Crystal & System & Functional & Remark & Overall reaction energy per removed atom [eV] \\
\hline
MgF2(110) & reaction Mg* + 2 F* + NMe3(g) → Mg vacancy + MgF2(NMe3)(g) at a top Mg atom (originally bonded to 5 F), 1.58 nm² cell & ωB97M-V//r²SCAN+rVV10 & not checked against measurements & 4.62 \\